Simulation summary

isolated neutral Sr–Pb atom pair, lowest-energy spin-unrestricted solution found | scalar-relativistic r²SCAN | ⟨S²⟩ value at R = 0.8 Å: 0.00 | ⟨S²⟩ value at R = 0.9 Å: 0.00 | ⟨S²⟩ value at R = 1 Å: 0.00 | ⟨S²⟩ value at R = 1.1 Å: 0.00 | ⟨S²⟩ value at R = 1.2 Å: 0.00 | ⟨S²⟩ value at R = 1.3 Å: 0.00
the reaction Al(iPr-amd)I* → Al(iPr-amd)* + I* on Al-terminated θ-CuAl2(001), iPr-amd: N,N'-diisopropylacetamidinate | rev-vdW-DF2 | Al–I distance in the transition state, breaking bond: 3.90 Å | magnitude of the TS imaginary frequency with the slab atoms held fixed: 26 cm^-1 | Bader charge on the adsorbate in the transition state (net): -1.98 e | zero-point vibrational energy correction to the forward reaction barrier: -0.02 eV
near-interfacial oxygen vacancy in the Al2O3/Si(001) system, Al2O3/Si(001) interface 1 (upper Si face), 4.3 Å into the a-Al2O3, site coordinated by 3 Al | HISS (remark: one site in one model; one charge is only metastable; includes a wider rearrangement of the stack; not converged with the cell's size; a lower structure may be missing; the same calculation in HSE06 missed its lab check) | ε(+2/0) − E_VBM, Si: 1.80 eV
AlMe3 adsorbed on a free monolayer of WSe2, molecular adsorption, coverage 0.66 nm⁻² | RPA@PBEsol//r²SCAN+rVV10 (remark: not checked against measurements; counts from the monomer, though the vapour can be largely dimers) | adsorbate binding energy Eb (more negative = stronger binding): -0.41 eV
near-interface Ga vacancy with added H in an amorphous SiO2/amorphous InGaZnO4 stack, a-InGaZnO4 side of interface 1, d = 2.6 Å | TASK (remark: one site in one model; shallow levels aren't counted; includes a wider rearrangement of the stack) | equilibrium trap charge state with EF at Ev of a-InGaZnO4: 1 e | defect charge state with the Fermi level at the conduction band edge of amorphous InGaZnO4: -2 e
surface reaction SiCH3* → CH3* + Si* on the Si-terminated NiSi2(111) surface | r²SCAN+rVV10//rev-vdW-DF2 (remark: not checked against measurements) | surface reaction energy ΔE, each adsorbate in its own cell: -0.48 eV
amorphous SiO2 with 4.1 OH per nm², chlorotrimethylsilane adsorbed, 1.45 nm² cell | HSE06-D3(BJ)//r²SCAN+rVV10 (remark: not checked against measurements; one patch of a glass that a learned potential made; the slab has a lower form) | energy change on adsorption of the intact molecule (negative if bound): -0.99 eV
hydroxylated (-111) surface of monoclinic ZrO2, with 4.5 bridging OH groups per nm², tetrakis(dimethylamido)hafnium adsorbed on a full inhibitor layer of aniline (bound by aniline + OH* → C6H6N* + H2O; 2.3 per nm²), less one molecule per cell,, 1.33 nm² surface unit cell, gas-phase pressure of 10 Pa | transition-state theory on HSE06-D3(BJ)//r²SCAN+rVV10 (remark: not checked against measurements; with estimated vibrations) | log10 of the fractional coverage of physisorbed or chemisorbed intact molecules in equilibrium with the gas at 250 °C, not counting reactions: -3.0
tetragonal rutile SnO2, V_{O}–V_{O} center, net charge +2 e | r²SCAN (remark: such values missed their lab check) | initial-state O 1s BE shift vs. the perfect crystal (avg. of 4 atoms, 2.6 Å from defect center): 0.77 eV | initial-state O 1s BE shift vs. the perfect crystal (avg. of 8 atoms, 3.9 Å from defect center): 0.93 eV
amorphous InGaZnO4, O atom (bonded to 3 In, 1 Ga and 1 Zn at 1.94 to 2.43 Å), pristine, quenched model 6 | r²SCAN with semicore states (remark: such values missed their lab check; a learned potential made the glass) | ¹⁷O QCC (C_Q): 1.02 MHz
180° ferroelectric domain wall lying in the (21-30) plane of wurtzite AlN, IDB* wall with one kink per 2.5 unit cells, moving by kink propagation | HSE06 on r²SCAN+rVV10 geometries (remark: not checked against measurements; small changes of the gap are unreliable) | calculated band-gap energy (of a single domain, on the supercell's k-mesh): 5.6 eV | calculated band-gap energy (with the walls, on the supercell's k-mesh): 5.5 eV | VBM position relative to the single-domain VBM: 0.10 eV | conduction band minimum relative to that of a single domain: -0.02 eV
bare TiN(100), reaction MoO2Cl* → MoO2* + Cl* (further dissociation; following MoO2Cl2 → MoO2Cl* + Cl*; the grafted Mo is bonded to one N and one Ti of the surface), 1.16 nm² cell | rev-vdW-DF2//r²SCAN+rVV10 (remark: not checked against measurements) | ΔE_rxn, product at the best site found: 0.37 eV
the gas-phase ion-pair formation e⁻ + IrO2(OH)2 → IrO(OH)2⁺ + O⁻ + e⁻ | B2GP-PLYP-D3(BJ)//ωB97X-D3(BJ) (remark: not checked against measurements) | Eth (thermochemical, 0 K): 10.94 eV
InN in P63mc, Tl on In's site at the inversion domain boundary of the type IDB* on (10-10), charge 0 | r²SCAN | Bader charge on Tl at the site closest to the fault plane: 1.13 e | distance between thallium and its closest atom, for Tl on the site nearest the fault plane: 2.221 Å | Bader charge of Tl far from the fault: 1.13 e | nearest-neighbor distance of Tl far from the fault: 2.242 Å | relaxation volume far from the fault: 3.8 Å³
OsAl in Pm-3m, no. 221, V_{Al} defect | PBEsol + dilute-defect thermodynamics (remark: not checked against measurements) | effective energy of formation of the defect at low temperature, stoichiometric crystal: 3.46 eV
chlorine-terminated m-HfO2(-111) with a Cl surface density of 9.2 nm⁻², top Hf atom (originally bonded to 4 O and 3 Cl) carrying 1 TMEDA (TMEDA = tetramethylethylenediamine), 1.31 nm² slab cell | r²SCAN+rVV10 (remark: includes the strain of a crowded layer) | Bader charge q of the hafnium atom: 2.48 e | total Bader charge on the ligands: 0.18 e | displacement of the Hf atom away from the surface: 4.80 Å | length of the shortest bond between Hf and a surface atom: 2.50 Å | number of remaining Hf–surface bonds: 1
adlayer of dmpd on Ru(0001), 1.02 nm² cell, dmpd: 2,4-dimethylpentadienyl | rev-vdW-DF2 (remark: not checked against measurements) | E_f per adsorbate at 1.0 nm⁻² (average, referenced to CH4(g) and H2(g)): 3.94 eV | E_f per adsorbate at 2.0 nm⁻² (average, referenced to CH4(g) and H2(g)): 4.38 eV | E_f per adsorbate at 2.9 nm⁻² (average, referenced to CH4(g) and H2(g)): 5.19 eV | E_f per adsorbate at 3.9 nm⁻² (average, referenced to CH4(g) and H2(g)): 5.71 eV
a-Si3N4 surface bearing 4.3 NH2 groups and 4.3 NH groups per nm², Mo(CO)6 adsorbed on a full inhibitor layer of 2,2,6,6-tetramethyl-3,5-heptanedione (enol) (bound by Hthd + NH2* → C11H19O2* + NH3; 1.7 per nm²), less one molecule per cell,, in-plane cell area 1.16 nm² | rev-vdW-DF2//r²SCAN+rVV10 (remark: not checked against measurements; one patch of a glass that a learned potential made; the reference layer relaxed to a lower form; the slab has a lower form) | energy change on adsorption of the intact molecule (negative if bound): -0.51 eV
Ir(111)-(2×2) with 0.25 ML of O in fcc sites, C atom (bonded to H and 2 C; one of 3 alike) of intact adsorbed pyridine, adsorbate coverage of 0.98 per nm² | r²SCAN ΔSCF on r²SCAN+rVV10 geometries (remark: its lab check passed, but had no case like this; at best metastable, as a reacted form is lower) | binding energy of the C 1s photoemission line (zero at the Fermi level, calibrated using one measured line): 284.65 eV
O on Sb's site in free-standing monolayer antimonene (buckled honeycomb) | HSE06 (remark: such values missed their lab check) | acceptor ionization energy (0/−): 1.34 eV | charge-state transition level (0/−) under the CBM: 0.46 eV | ε(0/-1) − E_vac: -3.90 eV
the aqueous cleavage of the Si-N bond of Si(OH)F2-NHSiH3 (a cluster model of silicon nitride) by H3PO4, 3 further explicit waters, etchant at 1 mol/L, associative path | ωB97M-V/C-PCM//B3LYP-D4 (remark: this method missed its lab check) | free energy of the pre-reaction complex with respect to the isolated reactants at 25 °C: 21.9 kJ/mol | ΔG of TS1 for Si-O bond formation at 25 °C with respect to the separate reactants: 26.3 kJ/mol | free-energy difference at 25 °C (first intermediate, an adduct, minus separated reactants): 15.9 kJ/mol | ΔG of TS2 vs. separated reactants (H transfer, 25 °C): 33.6 kJ/mol | free energy of intermediate 2 (an adduct) with respect to the isolated reactants at 25 °C: 2.0 kJ/mol | G(product complex) − G(separated reactants) at 25 °C: -24.5 kJ/mol
gas-phase dissociative electron attachment e⁻ + WOCl4(OMe2) → WCl4(OMe2)⁻ + O | B2GP-PLYP-D3(BJ)//ωB97X-D3(BJ) (remark: not checked against measurements) | Eth (thermochemical, 0 K): 4.47 eV
O dangling bond (backed by two Al) near the interface of amorphous Al2O3 on monolayer MoS2, a-Al2O3 side of interface 1, d = 1.2 Å | HSE06+D3(BJ) (remark: one site in one model) | net magnetic moment (spin only) in charge state 0: 1 μB | length of the shortest bond formed by the O atom, with Al, charge state 0: 1.791 Å | intrinsic atomic orbital (IAO) partial charge of O in charge state 0: -0.59 e | largest atomic Hirshfeld spin population, on O, charge state 0: 0.64 μB
the gas-phase dissociative electron attachment e⁻ + ZnEt(NEtMe) → ZnEt + NEtMe⁻ | ωB97M-V//ωB97X-D3(BJ) (remark: not checked against measurements) | Eth (thermochemical, 0 K): 2.38 eV